DFT results

Crystal; System; Functional; Remark; Optical permittivity along a; Optical permittivity along b; Optical permittivity along c
(111) SrTiO₃/BaZrO₃ perovskite SL; 2/2 cation-plane stacking, zero stress, P1 symmetry, pseudocubic a ≤ b ≤ c; DFT (PBEsol); the same calculation in PBEsol on the r2SCAN+rVV10 structure missed its lab check; 5.49; 5.53; 5.55
(001) CaTiO₃/CaHfO₃ perovskite SL; period of 1 + 1 cation layers, stress-free P21 structure, a ≤ b in pseudocubic notation; DFT (PBEsol); the same calculation in PBEsol on the r2SCAN+rVV10 structure missed its lab check; 5.03; 5.08; 5.15
P/Li co-substituted anatase TiO₂ with 3 P and 1 Li on the Ti sublattice per 16 f.u.; most stable configuration found, fully relaxed cell, P1 symmetry, ideal anatase axes with a ≤ b; DFT-LDA; the same calculation in PBEsol on the r2SCAN+rVV10 structure missed its lab check; 5.39; 5.25; 4.99
halite-structure MgO with 4 B and 2 vacancies on the Mg sublattice per 16 formula units; most favorable arrangement found, cell and ions relaxed, space group Cm (No. 8), referred to pseudo-cubic axes a ≤ b ≤ c; PBEsol on r²SCAN+rVV10 geometries; "this method missed its lab check; the rock-salt cell is partly reconstructed"; 2.83; 2.83; 2.86
perovskite phase of KTaO₃; (110) film at +2% biaxial strain, space group Cmm2, pseudocubic axes a ≤ b; DFT-LDA; the same calculation in PBEsol on the r2SCAN+rVV10 structure missed its lab check; 5.44; 5.44; 5.15
(Ca, Hf) co-substituted perovskite SrTiO₃ (6 Ca on Sr sites and 6 Hf on Ti sites per 8 formula units); stress-free P1 structure, one SQS configuration, axes of the pseudocubic cell with a ≤ b ≤ c; PBEsol on r²SCAN+rVV10 geometries; this method missed its lab check; 4.74; 4.79; 4.69
(La, Na) co-doped Ruddlesden-Popper Sr₅Ti₄O₁₃ (2 La and 2 Na on Sr sites per 2 formula units); lowest-energy arrangement found, stress-free, space group P1, axes of the ideal Ruddlesden-Popper cell with a ≤ b; PBEsol on r²SCAN+rVV10 geometries; "this method missed its lab check; its symmetry isn't settled"; 5.72; 5.72; 5.18
perovskite CaTiO₃:Bi,Li (1 Bi_Ca + 1 Li_Ca per 8 f.u.); cell relaxed to zero stress, most favorable configuration found, in space group Pm, pseudocubic coordinate system with a ≤ b ≤ c; PBEsol on r²SCAN+rVV10 geometries; this method missed its lab check; 6.38; 6.33; 6.11
defective BaZrO₃ (perovskite, 8 f.u. cell, 1 Ba vacancy + 1 O vacancy); lowest-energy arrangement found, fully relaxed cell, space group Amm2, pseudocubic a ≤ b ≤ c; PBEsol on r²SCAN+rVV10 geometries; this method missed its lab check; 4.81; 4.81; 4.72
(Nb, N) co-substituted perovskite SrZrO₃ (1 Nb on Zr sites and 1 N on O sites per 8 formula units); most favorable arrangement found, cell and ions relaxed, space group P1, referred to pseudo-cubic axes a ≤ b ≤ c; PBEsol on r²SCAN+rVV10 geometries; this method missed its lab check; 4.81; 4.83; 4.98
In/P co-substituted anatase TiO₂ with 1 In and 1 P on the Ti sublattice per 16 f.u.; minimum-energy configuration among those sampled, fully optimized, Pm symmetry, axes as in undistorted anatase, ordered a ≤ b; DFT (PBEsol); the same calculation in PBEsol on the r2SCAN+rVV10 structure missed its lab check; 6.52; 6.03; 5.66
Ba-site-substituted BaZrO₃ in the perovskite structure (1 Zn per 8 f.u.); zero-stress geometry, space group P1, pseudocubic axes labelled so that a ≤ b ≤ c; DFT-LDA; the same calculation in PBEsol on the r2SCAN+rVV10 structure missed its lab check; 4.94; 4.85; 4.89
perovskite phase of GdScO₃; P21/c phase, (111) film, biaxial strain of +2%, a ≤ b ≤ c in pseudocubic notation; PBEsol on r²SCAN+rVV10 geometries; this method missed its lab check; 4.92; 4.92; 4.67
(Ca, Zr) co-substituted perovskite SrTiO₃ (6 Ca on Sr sites and 6 Zr on Ti sites per 8 formula units); stress-free P1 structure, one SQS configuration, axes of the pseudocubic cell with a ≤ b ≤ c; PBEsol on r²SCAN+rVV10 geometries; this method missed its lab check; 4.92; 4.97; 4.86
Sr₅Ti₄O₁₃:Ca (Ruddlesden-Popper structure, 2 Ca in place of Sr per 2 f.u.); lowest arrangement found, stress-free, space group Cc, the ideal Ruddlesden-Popper cell's axes a ≤ b; DFT-LDA; the same calculation in PBEsol on the r2SCAN+rVV10 structure missed its lab check; 5.85; 5.85; 5.67